{"formula": "PI5", "sg": "P4/nmm, No. 129", "case": "P = 4 GPa", "xc": "r2SCAN+D3(BJ)", "relative change in volume ΔV/V0 [%]": -16.25}
{"formula": "TlYSe2", "sg": "R-3m, No. 166", "xc": "PET-OMat-S (machine-learned potential)", "heat of formation [eV per atom]": -1.41}
{"formula": "CS14", "sg": "R-3m, No. 166", "xc": "HSE06+BSE", "binding energy Eb of the lowest-energy direct exciton [eV]": 1.801, "lowest bright exciton energy [eV]": 2.805}
{"formula": "GaCrV2O6", "sg": "R3, No. 146", "xc": "DFT (r2SCAN)", "magnetic moment [μB/atom]": 0.10}